Calculated properties

| Crystal | Space group | Case | Theory | Specific surface energy [J/m²] |
|---|---|---|---|---|
| tetragonal SrSnO3 | I4/mcm | (100) surface, ending in O over SrSnO | r2SCAN | 1.35 |
| Li2SrGeS4 | I-42m | (110) surface, ending in half a plane of Li over S | r2SCAN | 0.57 |
| AlVW2O8 | P2/c | (111) surface, ending in 2 O over 2 O and 2 O | r2SCAN+U | 1.16 |
| Y2Rh2In | Immm, #71 | (011) slab, Y-terminated, with Rh beneath | r2SCAN | 1.34 |
| NiAs-type lanthanum monoiodide | - | (10-10) slab, I-terminated, with 2 La beneath | r2SCAN+rVV10 | 0.67 |
| silver thiocyanate (AgSCN) | C2/c, #15 | (10-1) slab, terminated by half a layer of Ag2N2, with C beneath | r2SCAN | 0.13 |
| cadmium cyanamide (CdCN2) | R-3m, #166 | (10-14) slab, N-terminated, with CdC beneath | r2SCAN | 0.81 |
| Zr2Ag | I4/mmm, #139 | (103) slab, Zr2Ag-terminated, with Zr2Ag beneath | r2SCAN | 1.62 |